compound	symmetry	system	theory	remark	result
ordered MoVS3.5Se0.5	Pm	-	r2SCAN+rVV10	-	average DOS within approximately ±0.4 eV of the Fermi level 0.181 states/eV per atom; spin polarisation near the Fermi level -38.94 %; max. atomic spin moment ms 0.968 μB
NiMn3N	P-4m2	-	optB86b-vdW	-	average DOS within approximately ±0.4 eV of the Fermi level 0.963 states/eV per atom; max. atomic spin moment ms 2.444 μB
Hf3NbO8	Amm2	+2.25% biaxial strain in the (001) plane	PBE	doubtful	average DOS within approximately ±0.4 eV of the Fermi level 0.298 states/eV per atom
ordered Hf0.5Zr0.5NbO4	P-4m2	+1.5% biaxial strain in the (001) plane	LDA	doubtful	average DOS within approximately ±0.4 eV of the Fermi level 0.501 states/eV per atom
Hf6TaNbC8	C2/m	-3% biaxial strain in the (001) plane	PBEsol	-	average DOS within approximately ±0.4 eV of the Fermi level 0.225 states/eV per atom; ΔE vs. the undeformed cell 43.41 meV per atom; average in-plane stress (tensile positive) -19.71 GPa
TaNbW2S4Se4	P-6m2	+1.6% biaxial strain in the (0001) plane	WC	-	average DOS within approximately ±0.4 eV of the Fermi level 0.402 states/eV per atom
MoTiS5	Pmn21	at 2 GPa	PBE	-	average DOS within approximately ±0.4 eV of the Fermi level 0.588 states/eV per atom
TiTaN2	Pmm2	-	LDA	-	average DOS within approximately ±0.4 eV of the Fermi level 0.572 states/eV per atom; max. atomic spin moment ms 0.000 μB
WNbS2Se2	Pm	-1.5% uniaxial strain along [010]	GFN1-xTB (tight binding)	-	average DOS within approximately ±0.4 eV of the Fermi level 0.527 states/eV per atom
SnGeSi4	Cm	+2.4% uniaxial strain along [100], other dimensions held	PBEsol	-	average DOS within approximately ±0.4 eV of the Fermi level 0.052 states/eV per atom
Ni7CoGe4Si4	Pm	-2% biaxial strain in the (010) plane	r2SCAN	-	average DOS within approximately ±0.4 eV of the Fermi level 0.278 states/eV per atom; ΔE vs. the undeformed cell 6.052 meV per atom; average in-plane stress (tensile positive) -3.974 GPa
Fe2PdNiB2	Cm	+2.25% shear strain between [100] and [010]	PBEsol	-	average DOS within approximately ±0.4 eV of the Fermi level 0.741 states/eV per atom; spin polarisation near the Fermi level -34.97 %; max. atomic spin moment ms 2.282 μB; ΔE vs. the undeformed cell 1.238 meV per atom; shear stress 1.860 GPa